With M06-SX, we obtain for LiNaAl₂Se₄ in Pmm2 (remark: doubtful: it includes the strain energy of another functional's geometry) a total energy with respect to the I-42m-ordered phase of -2.099 meV per atom.

With BEEF-vdW, we obtain for Cu₂CdGeSe₄ in C2 (remark: doubtful: it includes the strain energy of another functional's geometry) a total energy with respect to the I-42m-ordered phase of 10.70 meV per atom.

Calculations on Ag₃BiSe₄ in Pc with DFT-HSE06 (remark: doubtful: it includes the strain energy of another functional's geometry) yield a total energy with respect to the I-42m-ordered phase of 67.68 meV per atom.

Calculations on Hg₂SeTe in C2 with DFT-HSE06 (remark: doubtful: it includes the strain energy of another functional's geometry) yield a total energy with respect to the I-42m-ordered phase of 1.151 meV per atom.

Calculations on Na₂InGaTe₄ in Pmm2 with PBE0 (remark: doubtful: it includes the strain energy of another functional's geometry) yield a total energy with respect to the I-42m-ordered phase of 4.537 meV per atom.

Calculations on Cu₂ZnSnS₄ in Ama2 with PET-OMat-S (machine-learned potential) yield a total energy with respect to the I-42m-ordered phase of 71.50 meV per atom.

Calculations on Cu₂MgCl₄ in Aem2 with PBEsol+D3(BJ) (remark: doubtful: it includes the strain energy of another functional's geometry) yield a total energy with respect to the I-42m-ordered phase of 22.34 meV per atom.

With PET-OMat-S+D3(BJ) (machine-learned potential), we obtain for Cu₂BiScSe₄ in Pmm2 a total energy with respect to the I-42m-ordered phase of -2.861 meV per atom.

Calculations on Mg₂AuInS₄ in Pmm2 with DFT-PBEsol (remark: doubtful) yield a total energy with respect to the I-42m-ordered phase of 43.14 meV per atom.

With DFT (LDA), we obtain for CdHg3S4 in Amm2 (remark: doubtful: it includes the strain energy of another functional's geometry) a total energy with respect to the I-42m-ordered phase of -0.298 meV per atom.

With DFT-PBEsol, we obtain for Cd₂SnGeAs₄ in C2 a total energy with respect to the I-42m-ordered phase of -34.90 meV per atom.

Calculations on Cu2CdSiS4 in C2 with r2SCAN+SOC (remark: doubtful: it includes the strain energy of another functional's geometry) yield a total energy with respect to the I-42m-ordered phase of 20.01 meV per atom.